DFT results

We ran DFT-r2SCAN on rhombohedral Bi₂CsCuK₄ (space group R3̄m) and found that its volume is 39 Å3/atom. When trigonal AlAsSSi (space group P3m1) is calculated with PET-MAD-S 1.6+D3(BJ) (machine-learned potential), the volume is 22 Å3/atom.